{"formula": "monoclinic CaVAs₂O₈(100)", "sg": "C2/m", "case": "thickness t = 8.0 Å", "xc": "r2SCAN", "highest spin moment of any atom [μB]": 0.296}
{"formula": "K2Bi8Se13", "sg": "P-1", "case": "Sb substituting for Se (site 4 of 7), 1 in 26", "xc": "r2SCAN", "unit-cell parameter a [Å]": 4.204, "b-axis length [Å]": 12.21, "c-axis length [Å]": 13.97, "average distance from the dopant site to its 3 nearest neighbors [Å]": 3.023, "relative change in volume per atom [%]": 0.182}
{"formula": "orthorhombic scandium gallium nitride (ScGa₂N₃)", "sg": "Cmc2₁", "xc": "HSE06", "unit-cell parameter a [Å]": 3.287, "b-axis length [Å]": 17.32, "c-axis length [Å]": 5.168, "volumetric mass density [g/cm3]": 5.112, "average distance from each atom to its closest neighbor [Å]": 1.972, "separation of the closest pair of atoms [Å]": 1.951}
{"formula": "orthorhombic Pb₄S₃Se", "sg": "Cmmm", "case": "neutral Se(Pb) center (site 3 of 4), 32-atom supercell, referenced to the pure elements", "xc": "r2SCAN", "E_form [eV]": 2.47}
{"formula": "Ga6PAs3Sb2", "sg": "C222", "case": "neutral Sb vacancy, 24-atom cell", "xc": "r2SCAN", "average outward displacement of the defect's nearest neighbors [Å]": -0.195, "greatest distance moved by any host atom [Å]": 0.740}
{"formula": "tetragonal Ta-Co compound Ta₂Co", "sg": "I4/mcm", "case": "Mo(Co) center, 1 of 8 replaced", "xc": "OFR2", "remark": "doubtful: it includes the strain energy of another functional's geometry", "substitution energy E_sub [eV]": 2.19}
{"formula": "tetragonal Ca₄BiTe₂I", "sg": "I4/mmm", "xc": "PBEsol", "lowest zone-center optical phonon frequency (negative if imaginary) [1/cm]": 47.32}
{"formula": "monoclinic Hf₂Sn₃S₉Se", "sg": "Cm", "xc": "rev-vdW-DF2", "formation energy [eV atom⁻¹]": -0.95}
{"formula": "hexagonal hafnium vanadium phosphide (HfV₆P₄)", "sg": "P6̄m2", "case": "neutral Hf(V) center (4-fold site), 33-atom supercell, referenced to the pure elements", "xc": "r2SCAN", "E_form [eV]": 1.17}
{"formula": "cubic Rh-Co-Al compound Rh₂CoAl(110)", "sg": "Fm3̄m", "case": "thickness t = 8.3 Å", "xc": "r2SCAN", "total magnetic moment per atom [Bohr magnetons per atom]": 0.77}
{"formula": "tetragonal Nb-Mo compound Nb₇Mo(100)", "sg": "I4/mmm", "case": "thickness t = 6.9 Å", "xc": "r2SCAN", "vacuum work function [eV]": 4.66}
{"formula": "tetragonal Ta-Mo compound Ta₃Mo₂", "sg": "I4/mmm", "case": "Pb(Mo) center, 1 of 10 replaced", "xc": "HSE06", "mean density of states in a window of roughly ±0.4 eV centred on E_F [states/eV per atom]": 0.548}
{"formula": "monoclinic Pb₂SSe", "sg": "Pm", "case": "P(S) center (site 1 of 3), 1 of 12 replaced", "xc": "HSE06", "remark": "doubtful", "substitution energy E_sub [eV]": 1.77}
{"formula": "tetragonal Ca₆As₃O₂", "sg": "I4/mmm", "case": "neutral Caᵢ center, 33 atoms per supercell", "xc": "PBEsol", "mean density of states in a window of roughly ±0.4 eV centred on E_F [states/eV per atom]": 0.361}
{"formula": "monoclinic Ag-Al compound Ag₃Al₇(110)", "sg": "C2/m", "case": "thickness t = 8.7 Å", "xc": "HSE06", "mean density of states in a window of roughly ±0.2 eV centred on E_F [states/eV per atom]": 0.262}
{"formula": "hexagonal Cu-In compound Cu₃In", "sg": "P6₃/mmc", "xc": "LAK", "mean density of states in a window of roughly ±0.4 eV centred on E_F [states/eV per atom]": 0.302}
{"formula": "orthorhombic tin silicide (SnSi₃)", "sg": "Pmmn", "case": "(100) face, H-passivated thin film, t = 12.1 Å", "xc": "HISS+SOC", "valence band maximum below the vacuum level [eV]": 5.21}
{"formula": "tetragonal Hf-Ta-Ru compound Hf₂TaRu", "sg": "P4/mmm", "case": "Zr(Hf) center, 1 of 16 replaced", "xc": "r²SCAN+SOC", "mean density of states in a window of roughly ±0.4 eV centred on E_F [states/eV per atom]": 0.805}
{"formula": "tetragonal Ti-Au compound TiAu₈", "sg": "I4/mmm", "case": "Pd(Au) center (next to 11 Au and 1 Ti), 1 of 24 replaced", "xc": "HISS", "mean density of states in a window of roughly ±0.4 eV centred on E_F [states/eV per atom]": 0.449}
{"formula": "trigonal yttrium palladium phosphide (Y₂Pd₆P₃)", "sg": "P31m", "xc": "LDA", "mean density of states in a window of roughly ±0.4 eV centred on E_F [states/eV per atom]": 0.433}
{"formula": "tetragonal Ba-Mg-Bi compound BaMg₂Bi₂(101)", "sg": "I4/mmm", "case": "thickness t = 8.8 Å", "xc": "HISS", "theoretical bandgap [eV]": 1.39}
{"formula": "PtIn4", "sg": "P4/nbm", "case": "(101) surface, 8.5 Å film", "xc": "PBEsol", "average distance from each atom to its closest neighbor [Å]": 2.717, "height difference between the highest and lowest nuclei in the film [Å]": 7.144, "separation of the closest pair of atoms [Å]": 2.682}
{"formula": "RbMnI3", "sg": "P63/mmc", "case": "Al substituting for Mn, 1 in 6", "xc": "r2SCAN", "total spin moment per cell [μB]": 4.002, "highest spin moment of any atom [μB]": 4.461}
{"formula": "Cs2Li3At5", "sg": "C2/m", "xc": "HSE06", "formation energy [eV atom⁻¹]": -1.58}